DFT results

orthorhombic BaB4O7 (barium tetraborate) (Pmn2_1) by r2SCAN -> 1D u_rms(Ba) at 0 K 0.034 Å, 1D u_rms(B) at 0 K 0.049 Å, 1D u_rms(O) at 0 K 0.049 Å
orthorhombic TaW3 (Cmcm) by r2SCAN -> 1D u_rms(Ta) at 0 K 0.025 Å, 1D u_rms(W) at 0 K 0.025 Å
double perovskite Sr2NdSbO6 by r2SCAN -> 1D u_rms(Sr) at 0 K 0.042 Å, 1D u_rms(Nd) at 0 K 0.031 Å, 1D u_rms(Sb) at 0 K 0.028 Å, 1D u_rms(O) at 0 K 0.060 Å
HfTi3C4 (Pm-3m) by r2SCAN -> 1D u_rms(Hf) at 0 K 0.024 Å, 1D u_rms(Ti) at 0 K 0.036 Å, 1D u_rms(C) at 0 K 0.051 Å
TiW7 (Im-3m) by r2SCAN -> 1D u_rms(Ti) at 0 K 0.036 Å, 1D u_rms(W) at 0 K 0.025 Å
Ca2Zn2P3 (C2/m) by r2SCAN -> 1D u_rms(Ca) at 0 K 0.051 Å, 1D u_rms(Zn) at 0 K 0.047 Å, 1D u_rms(P) at 0 K 0.050 Å
BaVF7 (P21/m) by r2SCAN -> 1D u_rms(Ba) at 0 K 0.039 Å, 1D u_rms(V) at 0 K 0.041 Å, 1D u_rms(F) at 0 K 0.071 Å
orthorhombic Sc2Se3 (scandium sesquiselenide) (Immm) by r2SCAN -> 1D u_rms(Sc) at 0 K 0.048 Å, 1D u_rms(Se) at 0 K 0.043 Å